Computed values

formula; symmetry; theory; real part of the dielectric function at 633 nm; imaginary part of the relative permittivity at 633 nm
Pd3AgB; #38; r²SCAN; -5.4; 14
Mg5PdAu6; #71; r²SCAN; -17; 15
Hf3Ga5; Cmcm; r²SCAN; 6.4; 22
CaAu2GaAl; #129; r²SCAN; -10; 15